Simulation summary

(01-1)-oriented triclinic CaAl$_{2}$Si$_{6}$O$_{16}$ surface (P1, triclinic) by r2SCAN -> E$_{surf}$ 1.35 J/m^2
(011)-oriented monoclinic CuCrAs$_{2}$S$_{6}$ surface (C2, monoclinic) by r²SCAN+rVV10 (remark: perhaps lowered by a distortion) -> E$_{surf}$ 0.30 J/m^2
(10-10)-oriented hexagonal Zr$_{6}$CuBi$_{2}$ surface (P-62m, hexagonal) by r2SCAN -> E$_{surf}$ 1.42 J/m^2
(01-15)-oriented ferroelectric lithium tantalate surface by r2SCAN -> E$_{surf}$ 1.37 J/m^2